Simulation summary

Q: What does HSE06 give for a two-dimensional structure of PbSb2Te4?
A: The conduction band minimum below the vacuum level is 4.18 eV.

Task: estimate the LDA result for a two-dimensional structure of ZrSe3 (zirconium triselenide) (+0.8% biaxial strain in its plane).
Answer: conduction band minimum below the vacuum level 5.18 eV

Task: estimate the PBEsol result for a two-dimensional structure of WS2 (tungsten disulfide).
Answer: conduction band minimum below the vacuum level 3.80 eV

Task: estimate the HSEsol result for a sheet of Sn2Pt2S4Te3Se (remark: doubtful: the k-points may have missed a band edge, or a crossing of bands).
Answer: conduction band minimum below the vacuum level 4.92 eV